Simulation summary

| Crystal | Case | Theory | Remark | Result |
|---|---|---|---|---|
| bare hexagonal La2O3(0001) | ligand transfer O* + SOCl2 → O-SOCl* + Cl*, which hands Cl to a top La atom (originally bonded to 6 O), 1.20 nm² cell | transition-state theory on ωB97M-V//r²SCAN+rVV10 | not checked against measurements; a lower path may exist | log10 of the rate constant of crossing the barrier in s⁻¹ (from the adsorbed state, 150 °C) 11.5; log10 of the rate constant of crossing the barrier in s⁻¹ (from the adsorbed state, 250 °C) 11.6; log10 of the rate constant of crossing the barrier in s⁻¹ (from the adsorbed state, 350 °C) 11.7 |
| non-crystalline Si$_{2}$N$_{2}$O with functional groups at areal densities of 1.7 nm⁻² (NH$_{2}$), 3.4 nm⁻² (OH) and 3.4 nm⁻² (NH) | etch step (*NH)(*O)Si(OH)2 + H2O(g) + H2O(g) → (*O)Si(OH)3 + *NH2 + H2O(g) (H2O breaking the Si-N back bond, with a second H2O as the proton's relay; once the site has reacted with 1 H2O), Si center with bond distances of 1.62, 1.63 and 1.66 Å to O and 1.71 Å to N before reaction, 1.71 Å bond cleaved, 1.18 nm² simulation cell | transition-state theory on r²SCAN+rVV10 | this method missed its lab check on barriers; a higher saddle may lie on the way; its edge-sharing tetrahedra may be unusually reactive; one patch of a glass that a learned potential made; one site of one small amorphous model; the products lie above the transition state; the surface is metastable, as it has a lower form | log10 of the rate constant of crossing the barrier in s⁻¹ (from the adsorbed state, 25 °C) -21.6; log10 of the rate constant of crossing the barrier in s⁻¹ (from the adsorbed state, 250 °C) -7.3; log10 of the rate constant of crossing the barrier in s⁻¹ (from the adsorbed state, 600 °C) 0.4 |
| adsorbate-free AlN(10-10) | reaction AsH3(g) → AsH2* + H* (dissociative adsorption; AsH2 goes to the Al atom and H to the N atom) at two bonded surface atoms (bare Al and bare N), cell area 1.23 nm² | transition-state theory on HSE06-D3(BJ)//r²SCAN+rVV10 | r2SCAN+rVV10 missed its lab check on barriers | log10 of the rate constant of crossing the barrier in s⁻¹ (from the adsorbed state, 1100 °C) 11.0; log10 of the rate constant of crossing the barrier in s⁻¹ (from the adsorbed state, 1350 °C) 11.4; log10 of the rate constant of crossing the barrier in s⁻¹ (from the adsorbed state, 1600 °C) 11.8 |
| hydroxylated monoclinic HfO2(-111), with 2.3 terminal OH and 2.3 bridging OH per nm² | reaction O-H* + FeCp2 → O-Fe(C5H5)* + CpH (first ligand exchange), 1.31 nm² cell | transition-state theory on rev-vdW-DF2//r²SCAN+rVV10 | r2SCAN+rVV10 missed its lab check on barriers; a spin crossing wasn't calculated; its electronic state is in doubt; the path was followed in a higher electronic state | log10 of the rate constant of crossing the barrier in s⁻¹ (from the adsorbed state, 100 °C) -17.3; log10 of the rate constant of crossing the barrier in s⁻¹ (from the adsorbed state, 200 °C) -10.8; log10 of the rate constant of crossing the barrier in s⁻¹ (from the adsorbed state, 300 °C) -6.5; log10 of the rate constant of crossing the barrier in s⁻¹ (from the adsorbed state, 400 °C) -3.6 |
| otherwise clean Si$_{0.5}$Ge$_{0.5}$(001)-2×1 with its in-plane lattice constant fixed to that of Si (strain −2.0%) | reaction SiHCl* → SiCl* + H* (decomposition of an adsorbed fragment; the group's H moves to a surface Ge atom that is bonded to its site) bridging neighbouring atoms of two dimers in one row (Si and Si), 2.36 nm² supercell | transition-state theory on rev-vdW-DF2//r²SCAN+rVV10 | r2SCAN+rVV10 missed its lab check on barriers; one random arrangement of the alloy; the reference surface relaxed to a lower form | log10 of the rate constant of crossing the barrier in s⁻¹ (400 °C) 6.6; log10 of the rate constant of crossing the barrier in s⁻¹ (600 °C) 8.2; log10 of the rate constant of crossing the barrier in s⁻¹ (800 °C) 9.1; log10 of the rate constant of crossing the barrier in s⁻¹ (1000 °C) 9.8 |
| unpassivated Cu(111) surface | reaction Me* → CH2* + H* (ligand's decomposition on a metal; following CH4 → Me* + H), 0.88 nm² supercell | transition-state theory on r²SCAN+rVV10 | - | log10 of the rate constant of crossing the barrier in s⁻¹ (100 °C) -3.4; log10 of the rate constant of crossing the barrier in s⁻¹ (200 °C) 0.1; log10 of the rate constant of crossing the barrier in s⁻¹ (300 °C) 2.4; log10 of the rate constant of crossing the barrier in s⁻¹ (400 °C) 4.0 |
| hydroxylated α-cristobalite SiO$_{2}$(101) with 4.9 single silanols per nm² | reaction O-H* + Ni(EtCp)2 → O-Ni(EtCp)* + EtCpH (first ligand exchange), 1.63 nm² supercell | transition-state theory on HSE06-D3(BJ)//r²SCAN+rVV10 | r2SCAN+rVV10 missed its lab check on barriers; a higher saddle may lie on the way; the products lie above the transition state | log10 of the rate constant of crossing the barrier in s⁻¹ (from the adsorbed state, 100 °C) 1.0; log10 of the rate constant of crossing the barrier in s⁻¹ (from the adsorbed state, 200 °C) 3.4; log10 of the rate constant of crossing the barrier in s⁻¹ (from the adsorbed state, 300 °C) 4.9; log10 of the rate constant of crossing the barrier in s⁻¹ (from the adsorbed state, 400 °C) 6.0 |
| NH$_{2}$/NH-terminated β-Si$_{3}$N$_{4}$(0001) (6.0 NH$_{2}$/nm², 6.0 NH/nm²) | etch step (*N)2(*NH)Si(CF3) + HCl(g) → (*N)2(*NH)SiCl + CHF3(g) (HCl replacing CF3), cell area 1.50 nm² | transition-state theory on rev-vdW-DF2//r²SCAN+rVV10 | r2SCAN+rVV10 missed its lab check on barriers; a higher saddle may lie on the way; a proton is already shared or passed in the adsorbed state | log10 of the rate constant of crossing the barrier in s⁻¹ (from the adsorbed state, 25 °C) -31.4; log10 of the rate constant of crossing the barrier in s⁻¹ (from the adsorbed state, 250 °C) -11.9; log10 of the rate constant of crossing the barrier in s⁻¹ (from the adsorbed state, 600 °C) -1.5 |
| otherwise clean AlSb(110) surface | reaction CH3* + H* → CH4(g) (recombinative desorption) at two top atoms that face each other across a trough (Al-CH3 and Sb-H), 1.61 nm² supercell | transition-state theory on HSE06-D3(BJ)//r²SCAN+rVV10 | r2SCAN+rVV10 missed its lab check on barriers | log10 of the rate constant of crossing the barrier in s⁻¹ (400 °C) 4.3; log10 of the rate constant of crossing the barrier in s⁻¹ (550 °C) 5.7; log10 of the rate constant of crossing the barrier in s⁻¹ (700 °C) 6.7 |
| (2×1)-reconstructed Ge(100) surface with one OH/H pair on every dimer and all OH on the same side of the row | etch step (*Ge)2(*GeH)Ge(OH) + HF(g) + H2O(g) → (*Ge)(*GeH)GeF(OH) + *GeH + H2O(g) (HF breaking the Ge-Ge back bond, with H2O as the proton's relay), Ge site (starting bonds O 1.80, Ge 2.44, Ge 2.45, Ge 2.52 Å) whose 2.44 Å bond is broken, cell area 1.28 nm² | transition-state theory on rev-vdW-DF2//r²SCAN+rVV10 | r2SCAN+rVV10 missed its lab check on barriers; a higher saddle may lie on the way | log10 of the rate constant of crossing the barrier in s⁻¹ (from the adsorbed state, 25 °C) -19.2; log10 of the rate constant of crossing the barrier in s⁻¹ (from the adsorbed state, 250 °C) -5.6; log10 of the rate constant of crossing the barrier in s⁻¹ (from the adsorbed state, 600 °C) 1.8 |
| clean (110)-oriented InP surface | reaction GaCl3(g) → GaCl2* + Cl* (dissociative adsorption; GaCl2 goes to the P atom and Cl to the In atom) at two bonded surface atoms (bare In and bare P), 1.47 nm² supercell | transition-state theory on RPBE//r²SCAN+rVV10 | r2SCAN+rVV10 missed its lab check on barriers | log10 of the rate constant of crossing the barrier in s⁻¹ (from the adsorbed state, 400 °C) 8.1; log10 of the rate constant of crossing the barrier in s⁻¹ (from the adsorbed state, 550 °C) 9.0; log10 of the rate constant of crossing the barrier in s⁻¹ (from the adsorbed state, 700 °C) 9.6 |
| (0001) LaF$_{3}$ | ligand transfer F* + AlCl(CH3)2 → Cl* + AlF(CH3)2, which hands Cl to a top La atom (originally bonded to 9 F; already with 2 Cl in place of as many F), 1.33 nm² supercell | transition-state theory on ωB97M-V//r²SCAN+rVV10 | r2SCAN+rVV10 missed its lab check on barriers; a higher saddle may lie on the way; a lower path may exist; the products lie above the transition state; the saddle may be that of another motion | log10 of the rate constant of crossing the barrier in s⁻¹ (from the adsorbed state, 150 °C) 6.2; log10 of the rate constant of crossing the barrier in s⁻¹ (from the adsorbed state, 250 °C) 7.4; log10 of the rate constant of crossing the barrier in s⁻¹ (from the adsorbed state, 350 °C) 8.3 |